| compound | theory | remark | thermochemical reaction threshold ΔE(0 K) [eV] |
|---|---|---|---|
| gas-phase dissociative electron attachment e⁻ + SiH3(nPr) → SiH2(nPr) + H⁻ | r2SCAN-D4//ωB97X-D3(BJ) | not checked against measurements | 3.05 |